{"formula": "N(CH3)2-precovered Mo(110) (4.5 N(CH3)2 per nm²) with adsorbed N2O", "case": "lateral cell area: 1.12 nm²", "xc": "rev-vdW-DF2", "remark": "an adsorbed state may be short-lived; it may split as it lands", "net Bader charge of the adsorbate [e]": -1.50, "Δφ on adsorption [eV]": 0.38, "wavenumber of the stiffest harmonic adsorbate mode [cm-1]": 1256}
{"formula": "NO on Cl/Ir(111) at an Cl precoverage of 7.8 atoms/nm²", "case": "lateral cell area: 1.03 nm²", "xc": "rev-vdW-DF2", "remark": "the layer rearranges into a higher form than its reference, and a lower one may exist; the search may have missed a lower arrangement of the layer", "net Bader charge of the adsorbate [e]": -0.10, "Δφ on adsorption [eV]": -0.15, "wavenumber of the stiffest harmonic adsorbate mode [cm-1]": 1872}